Simulation summary

Calculations on N substituting for H in fluorite-type LuH2 [Fm-3m] (1 in 16) with DFT-r2SCAN (remark: doubtful) yield a mean density of states in a window of roughly ±0.4 eV centred on E_F of 0.155 states/eV per atom.
With DFT-PBE, we obtain for the point defect N(i)× in ordered Hf0.5Zr0.5N [P-6m2] (36 atoms per supercell) a mean density of states in a window of roughly ±0.4 eV centred on E_F of 0.231 states/eV per atom.
Calculations on the point defect Ga(Zn) in ZnSiAs2 [R3m] (x_Ga = 7.69%) with DFT-r2SCAN yield a mean density of states in a window of roughly ±0.4 eV centred on E_F of 0.124 states/eV per atom.
With r²SCAN+D3(BJ), we obtain for the point defect Zr(Sr) in CaCu5-type SrCu5 (x_Zr = 25%) a mean density of states in a window of roughly ±0.4 eV centred on E_F of 0.469 states/eV per atom.
Calculations on a neutral Si-on-Ge antisite (site 5 of 5) in SnGe5Si2 [P3m1] (32-atom cell) with LAK yield a mean density of states in a window of roughly ±0.4 eV centred on E_F of 0.043 states/eV per atom.
Calculations on Nb2W2Al11Zn [Cm] (close pair) with DFT-PBEsol yield a mean density of states in a window of roughly ±0.4 eV centred on E_F of 0.280 states/eV per atom and an E(pair) − E(isolated defects) of 0.152 eV.
With DFT-PBE, we obtain for Al substituting for Ge in WMoGeSi3 [P4mm] (1 in 4) a mean density of states in a window of roughly ±0.4 eV centred on E_F of 0.191 states/eV per atom.
Calculations on the point defect Si(Co)× in CoNiSi4 [P4/mmm] (24 atoms per supercell) with DFT-PBEsol yield a mean density of states in a window of roughly ±0.4 eV centred on E_F of 0.270 states/eV per atom.
With DFT (LDA), we obtain for the point defect Mo(W)× (site 1 of 2) in NbW2MoSe8 [Pmm2] (24 atoms per supercell) (remark: doubtful) a mean density of states in a window of roughly ±0.4 eV centred on E_F of 0.277 states/eV per atom.
Calculations on the point defect As(Se) in a sheet of VSe2 (x_As = 7.14%) with PW91 yield a mean density of states in a window of roughly ±0.4 eV centred on E_F of 0.574 states/eV per atom, a spin polarization around the Fermi energy of 52.14 %, a total spin moment per cell of 6.617 μB and a max. atomic spin moment m_s of 1.194 μB.
Calculations on Be3MnCoZn3 [P-4m2] with DFT-PBE yield a mean density of states in a window of roughly ±0.4 eV centred on E_F of 0.479 states/eV per atom, a spin polarization around the Fermi energy of 3.13 % and a max. atomic spin moment m_s of 1.957 μB.
With DFT-PBE, we obtain for MoSiC2 [P3m1] a mean density of states in a window of roughly ±0.4 eV centred on E_F of 0.411 states/eV per atom.
With DFT-r2SCAN, we obtain for the point defect In(Mo) (site 1 of 2) in monoclinic MoTe2 (x_In = 25%) a mean density of states in a window of roughly ±0.4 eV centred on E_F of 0.456 states/eV per atom.
With vdW-DF-C09, we obtain for the point defect B(i)× in HfZrTiN3 [P3m1] (24 atoms per supercell) a mean density of states in a window of roughly ±0.4 eV centred on E_F of 0.344 states/eV per atom.
With DFT-PBEsol, we obtain for NiAs-type TiS a mean density of states in a window of roughly ±0.4 eV centred on E_F of 0.635 states/eV per atom.
With DFT-PBE, we obtain for La5Pb3 [P63/mcm] a mean density of states in a window of roughly ±0.4 eV centred on E_F of 1.097 states/eV per atom.
With DFT-PBE, we obtain for Zr3Cu4Si2 [P-62m] a mean density of states in a window of roughly ±0.4 eV centred on E_F of 0.419 states/eV per atom.
With rev-vdW-DF2, we obtain for a neutral S vacancy (site 1 of 4) in NbMo3S4Se4 [Pm] (24-atom cell) a mean density of states in a window of roughly ±0.4 eV centred on E_F of 0.196 states/eV per atom.
With rev-vdW-DF2, we obtain for the point defect V(Se)× (site 1 of 7) in Hf3TaSe7Te [P3m1] (36 atoms per supercell) a mean density of states in a window of roughly ±0.4 eV centred on E_F of 0.399 states/eV per atom.
Calculations on Fe2SnSi [P-6m2] with LAK yield a mean density of states in a window of roughly ±0.4 eV centred on E_F of 0.432 states/eV per atom, a spin polarization around the Fermi energy of 2.16 % and a max. atomic spin moment m_s of 2.414 μB.
Calculations on BaPd2PAs [P4/mmm] with DFT-PBE (remark: doubtful) yield a mean density of states in a window of roughly ±0.4 eV centred on E_F of 0.422 states/eV per atom.
Calculations on a neutral H interstitial in Ti3WCN [Imm2] (30-atom cell) with DFT (LDA) yield a mean density of states in a window of roughly ±0.4 eV centred on E_F of 0.526 states/eV per atom.
With DFT-r2SCAN, we obtain for the point defect Hf(Ta) in TaMnFe4 [P63mc] (x_Hf = 25%) a mean density of states in a window of roughly ±0.4 eV centred on E_F of 0.507 states/eV per atom, a spin polarization around the Fermi energy of -3.99 %, a total spin moment per cell of 47.51 μB and a max. atomic spin moment m_s of 3.570 μB.
With DFT-PBE, we obtain for a sheet of HfTiTe3Se a mean density of states in a window of roughly ±0.4 eV centred on E_F of 0.350 states/eV per atom and a ΔE_mix vs. isostructural 2D HfTiSe4 and 2D HfTiTe4 of 3.502 meV per atom.
Calculations on the point defect V(Nb)× in NbMoC2 [P-3m1] (36 atoms per supercell) with DFT-PBEsol yield a mean density of states in a window of roughly ±0.4 eV centred on E_F of 0.572 states/eV per atom.
With DFT-PBE, we obtain for TaNbVN3 [P3m1] a mean density of states in a window of roughly ±0.4 eV centred on E_F of 0.140 states/eV per atom.
Calculations on the point defect Sn(Sb) in Cu2Sb-type Mn2Sb (substitution level 1/8) with DFT-PBEsol (remark: not the ground state; doubtful: two programs disagree under PBEsol) yield a mean density of states in a window of roughly ±0.4 eV centred on E_F of 1.122 states/eV per atom, a spin polarization around the Fermi energy of 2.07 % and a total spin moment per cell of 38.18 μB.
With RPBE, we obtain for Hf5TiN6 [P-3m1] a mean density of states in a window of roughly ±0.4 eV centred on E_F of 0.334 states/eV per atom, a G_VRH of 151.7 GPa, a Hill-averaged Young's modulus of 377.6 GPa, an elastic stiffness constant C11 of 435.9 GPa, an elastic stiffness constant C12 of 133.8 GPa and an elastic stiffness constant C13 of 167.6 GPa.
Calculations on the point defect Zr(Hf) in Ti2HfCN2 [P3m1] (substitution level 1/4) with DFT-r2SCAN yield a mean density of states in a window of roughly ±0.4 eV centred on E_F of 0.353 states/eV per atom.
Calculations on the point defect Ge(Si) (next to 2 Hf, 6 Si, 1 Ti and 3 W) in TiW2HfSi4 [Pmm2] (x_Ge = 25%) with DFT-r2SCAN (remark: doubtful: the cells may differ in a second way, such as a distortion that only some of them made, so their differences needn't come from the stated change) yield a mean density of states in a window of roughly ±0.4 eV centred on E_F of 0.488 states/eV per atom.
Calculations on Pt substituting for Co in CsCl-type CoSi [Pm-3m] (25% Pt) with DFT-PBEsol (remark: doubtful) yield a mean density of states in a window of roughly ±0.4 eV centred on E_F of 0.766 states/eV per atom and a spin polarization around the Fermi energy of -22.82 %.
Calculations on Zr8Nb4CN11 [P-3m1] with LDA (VWN) yield a mean density of states in a window of roughly ±0.4 eV centred on E_F of 0.357 states/eV per atom.